Formula; Case; Theory; Result
product complex (PC) for the ligand exchange MoOF₄(g) + AlCl₃(g) → MoOClF₃(g) + AlCl₂F(g); spin multiplicity 1; ωB97X-D3(BJ) (ωB97X-V for some structures); entropy at 298 K and 1 bar relative to the separated reactants -168.7 J/(mol K)
reactant complex of the gas-phase reaction Zr(N(CH3)2)4 + SiH3OH → Zr(N(CH3)2)3(OSiH3) + HN(CH3)2; "singlet; second reactant: a molecular model of a lone silanol, in its smallest model; surface modeled: silica"; ωB97X-D3(BJ); "entropy at 298 K and 1 bar relative to the separated reactants -207.6 J/(mol K); N-Si distance (additional bond between the two reactants) 1.98 Å; N-Si Mayer bond order (additional bond between the two reactants) 0.60; total Hirshfeld charge on the first reactant's atoms 0.13 e"
an intermediate of the gas-phase abstraction MoO2I2 + SiH3 → MoO2I + SiH3I; doublet, with both the old and the new bonds, off the path; ωB97X-D3(BJ); "entropy at 298 K and 1 bar relative to the separated reactants -140.2 J/(mol K); total Hirshfeld charge on the first reactant's atoms -0.16 e; net spin population on the first reactant's atoms 0.97"
product complex of the gas-phase ligand exchange Al(CH3CH(CH3)O)(CH3)2 + Zn(C2H5)2 → Al(CH3CH(CH3)O)(C2H5)(CH3) + Zn(C2H5)(CH3); spin multiplicity 1; ωB97X-D3(BJ); "entropy at 298 K and 1 bar relative to the separated reactants -214.6 J/(mol K); O-Zn distance (additional bond between the two reactants) 1.99 Å; O-Zn Mayer bond order (additional bond between the two reactants) 0.40; total Hirshfeld charge on the first reactant's atoms -0.05 e"
product complex of the gas-phase silylation Ir(Me-amd)(CO)2 + SiH4 → Ir(SiH3)(CO)2 + HMe-amd; "singlet; HMe-amd: N,N'-dimethylacetamidine, Me-amd: N,N'-dimethylacetamidinate"; ωB97X-D3(BJ); "entropy at 298 K and 1 bar relative to the separated reactants -143.1 J/(mol K); C-Si distance (additional bond between the two reactants) 2.98 Å; C-Si Mayer bond order (additional bond between the two reactants) 0.13; total Hirshfeld charge on the first reactant's atoms 0.08 e"
product complex (PC) for the ligand exchange SiH₂Cl₂(g) + Al(CH₃)₃(g) → SiHCl₂CH₃(g) + AlH(CH₃)₂(g); spin multiplicity 1; ωB97X-D3(BJ); "entropy at 298 K and 1 bar relative to the separated reactants -156.8 J/(mol K); Cl-Al distance (additional bond between the two reactants) 2.55 Å; Cl-Al Mayer bond order (additional bond between the two reactants) 0.30; total Hirshfeld charge on the first reactant's atoms 0.03 e"
the reactant complex of the gas-phase ligand exchange TaI5 + AlH3 → TaHI4 + AlH2I; singlet; ωB97X-D3(BJ); "entropy at 298 K and 1 bar relative to the separated reactants -126.6 J/(mol K); total Hirshfeld charge on the first reactant's atoms 0.33 e"
product complex (PC) for the ligand exchange NiCl₂(g) + Al(CH₃)₃(g) → Ni(CH₃)Cl(g) + Al(CH₃)₂Cl(g); S = 1; ωB97X-D3(BJ); "entropy at 298 K and 1 bar relative to the separated reactants -147.3 J/(mol K); Cl-Al distance (additional bond between the two reactants) 2.30 Å; Cl-Al Mayer bond order (additional bond between the two reactants) 0.60; total Hirshfeld charge on the first reactant's atoms 0.08 e; net spin population on the first reactant's atoms 1.78"
intermediate in the gas-phase ligand-exchange reaction Ga(CH₃)₃ + AlH₃ → GaH(CH₃)₂ + AlH₂(CH₃); total spin 0, having both the existing and the new bonds; ωB97X-D3(BJ); "entropy at 298 K and 1 bar relative to the separated reactants -150.1 J/(mol K); Ga-Al distance (additional bond between the two reactants) 2.57 Å; Ga-Al Mayer bond order (additional bond between the two reactants) 0.28; total Hirshfeld charge on the first reactant's atoms 0.10 e"
product complex (PC) for the ligand exchange ZrCl₄(g) + Al(C₂H₅)₃(g) → Zr(C₂H₅)Cl₃(g) + Al(C₂H₅)₂Cl(g); spin multiplicity 1; ωB97X-D3(BJ); "entropy at 298 K and 1 bar relative to the separated reactants -161.2 J/(mol K); Cl-Al distance (additional bond between the two reactants) 2.30 Å; Cl-Al Mayer bond order (additional bond between the two reactants) 0.59; total Hirshfeld charge on the first reactant's atoms 0.01 e"
intermediate in the gas-phase ligand-exchange reaction MoF₅ + AlCl₃ → MoClF₄ + AlCl₂F; doublet, with both the old and the new bonds; ωB97X-D3(BJ) (ωB97X-V for some structures); entropy at 298 K and 1 bar relative to the separated reactants -176.6 J/(mol K)
the reactant complex of the gas-phase ligand exchange Ga(CH3)3 + AlH(CH3)2 → GaH(CH3)2 + Al(CH3)3; singlet; ωB97X-D3(BJ); "entropy at 298 K and 1 bar relative to the separated reactants -197.4 J/(mol K); Ga-Al distance (additional bond between the two reactants) 2.55 Å; Ga-Al Mayer bond order (additional bond between the two reactants) 0.22; Ga-C distance (additional bond between the two reactants) 2.19 Å; Ga-C Mayer bond order (additional bond between the two reactants) 0.52; total Hirshfeld charge on the first reactant's atoms 0.05 e"